{"formula": "amorphous HfO2 with 6.7 OH per nm²", "case": "trimethylindium adsorbed on a full inhibitor layer of (dimethylamino)trimethylsilane (bound by SiMe3(NMe2) + H* → SiC3H9* + C2H7N; 2.5 per nm²), less one molecule per cell,, 1.19 nm² cell", "xc": "r2SCAN+rVV10", "remark": "one patch of a glass that a learned potential made", "d_min(In_molecule–O_surface) [Å]": 2.36, "vertical distance of the precursor's In above the undisturbed layer's highest heavy atom [Å]": -3.2, "net QTAIM (Bader) charge of the adsorbed species [e]": -0.05}